Computed values

* polar o-phase (Pca21) Hf0.5Zr0.5O2(001) with VN(110) top and bottom contacts shorted together, 8 cation planes thick, ordered alloy, rock-salt VN strained to fit the film, single domain, polarization counted from cubic fluorite: spin-polarized r2SCAN+rVV10 on geometries relaxed without spin (remark: the same calculation in HSE06 missed its lab check; the electrode is strained by up to 6.4%; an electrode reconstructed; an interface reacted) electron barrier (interface that the polarization points away from) 1.97 eV, electron barrier (interface that the polarization points toward) 1.63 eV, hole barrier (interface that the polarization points away from) 2.65 eV, hole barrier (interface that the polarization points toward) 2.99 eV
* bare (110)-oriented tungsten surface, ordered monolayer of the thiol C8H18S (R-SH → RS* + ½ H2, R = octyl), 2-molecule cell, 4.04 molecules/nm²: optB88-vdW on rev-vdW-DF2 geometries (remark: not checked against measurements) reaction energy per molecule (from the uncoated surface and the gas, negative if favourable) -3.15 eV
* bare diamond(100), with symmetric dimers (2×1), surface C atom (bonded to 4 C; 1.7 Å below the surface's top heavy atom; one of 8 alike): HSE06 ΔSCF on r2SCAN+rVV10 geometries core-level C 1s binding energy (from the vacuum level, calibrated to one measured line) 290.60 eV
* Sn13Ni4Ca7 in P4/m, cell and coordinates from the r²SCAN meta-GGA: r2SCAN + Boltzmann transport with a constant relaxation time (remark: this method missed its lab check on Hall coefficients for a constant mean free path; so anisotropic that a polycrystal's value can lie far from the mean) ordinary weak-field Hall coefficient at 295 K (negative if electron-like) (field along a) 5.48 ×10⁻¹⁰ m³/C, ordinary weak-field Hall coefficient at 295 K (negative if electron-like) (field along c) 23.5 ×10⁻¹⁰ m³/C, ordinary weak-field Hall coefficient at 295 K (negative if electron-like) (averaged over directions) 11.5 ×10⁻¹⁰ m³/C
* aqueous cleavage of the Si-Si bond of SiH3-SiH3 (a cluster model of silicon) by acid hydrolysis with H3O⁺, extra explicit H2O: 3, etchant: 1 mol/L, pathway: direct, no adduct: LC-ωPBE-D3(BJ)/SMD//B3LYP-D4 (remark: this method missed its lab check; the change with temperature is unreliable; probably too high, as the hydronium must stay beside the bond) log10 of the Eyring rate per bond in s⁻¹ (80 °C, 1 mol/L of etchant) -15.3, log10 of the Eyring rate per bond in s⁻¹ (160 °C, 1 mol/L of etchant) -11.7
* dissociation of SbCl2I into SbClI and Cl in the gas phase: B2GP-PLYP-D3(BJ)//ωB97X-D3(BJ) (remark: not checked against measurements) bond dissociation energy at 0 K 3.23 eV
* amorphous multicomponent oxide with In, Ga and Zn cations in a mole ratio of 1:3:6, Zn atom (with a share of the trapped electrons; neighbours O at 1.95, 1.96 and 2.37 Å; nearest metal Zn at 2.58 Å; 3.72 Å from the defect) at an O vacancy holding one H (charge -1; as H on metal; the missing O was bonded to 2 Ga and 2 Zn; nearest metals Ga at 1.8 Å, Ga at 2.2 Å, Zn at 2.4 Å, Zn at 2.6 Å and Zn at 2.9 Å): LAK ΔSCF on r2SCAN geometries (remark: not checked against measurements; a learned potential made the glass; metals trap two of the electrons, and in HSE06 such forms are almost never as stable as charge +1; without the cell's charged background, about 0.2 eV higher per unit of positive charge) core-level Zn 2p binding-energy shift (relative to its element's mean in the defect-free film) 0.03 eV
* the gas-phase dissociative electron attachment e⁻ + InHI → InI⁻ + H: ωB97M-V//ωB97X-D3(BJ) (remark: not checked against measurements) thermochemical threshold energy at 0 K 0.23 eV
* amorphous In-Ga-Zn oxide (In:Ga:Zn = 3:1:2), O atom (bonded to 2 In and 2 Zn at 1.97 to 2.21 Å), defect-free, quenched sample 4: r2SCAN meta-GGA (remark: such values missed their lab check; a learned potential made the glass) quadrupole coupling C_Q of ¹⁷O -1.99 MHz, field-gradient asymmetry η 0.29
* Gd,F-codoped polar orthorhombic HfO2 (Pca2₁) with Gd on 3.12% of cation sites and F on 1.56% of anion sites, 0 GPa, one Hf31GdO63F quasirandom supercell, spatially uniform +P to −P switching, tetragonal pathway: DFT-LDA (remark: the same calculation in r2SCAN+rVV10 missed its lab check; real films switch at far lower fields) intrinsic coercive field from the path's steepest slope (forward) 17.6 MV/cm, intrinsic coercive field from the path's steepest slope (backward) 17.7 MV/cm
* the reaction CH2NCH2* → CH2NCH* + H* on Si-terminated tetragonal MoSi2(112): optB88-vdW//rev-vdW-DF2 (remark: not checked against measurements) reaction energy (each species adsorbed separately) 0.28 eV
* α-cristobalite SiO2(101) with 2.4 OSiMe3 and 2.4 OH per nm², recoil ejection of CH3 from the surface, 5.055 eV center-of-mass recoil of CH3 along the outward normal, with its C atom 1.00 Å below the highest atom and 1 C-Si bond to the substrate, cell area 1.63 nm², T = 0 K, one trajectory: r2SCAN molecular dynamics largest displacement in the slab (as the CH3 comes clear) 1.13 Å
* Au in Fm-3m, vacancy-mediated jump of one Pd solute atom into an adjacent vacant Au site, jump vector (0, 0.5, 0.5) in fractional coordinates, jump length 2.92 Å: r2SCAN + a wind-force scattering model (remark: this method missed its lab check) electron-wind coefficient K, the wind's effective charge times the resistivity (negative if pushed along the electron flow) (current along the jump) -62 μΩ cm
* a-Si3N4 with 4.3 NH2/nm² and 4.3 NH/nm², trichloro(cyclopentadienyl)hafnium adsorbed on a full inhibitor layer of acetylacetone (enol) (bound by Hacac + NH2* → C5H7O2* + NH3; 3.4 per nm²), 1.16 nm² periodic slab model: rev-vdW-DF2//r2SCAN+rVV10 (remark: not checked against measurements; one patch of a glass that a learned potential made; the slab has a lower form) molecular adsorption energy (negative if bound) -1.00 eV
* SiF3N(CH3)2 on Si-terminated RhSi(011) (MnP prototype, axes b < a < c): rev-vdW-DF2 shortest bond from adsorbate N to surface Si 2.11 Å, C-N bond length within the adsorbate 1.50 Å, N-Si bond length within the adsorbate 1.77 Å, longest Si-F bond length within the adsorbate 1.59 Å
* Ir(acac)(CO)2 + Si2H6 → Ir(SiH3)2(acac)(CO)2 (oxidative addition, gas phase), acac: acetylacetonate: PBE0-D3(BJ)//ωB97X-D3(BJ) (remark: the same calculation in ωB97M-V missed its lab check on activation energies) activation enthalpy at 298 K (from separated reactants, singlet path) 69.2 kJ/mol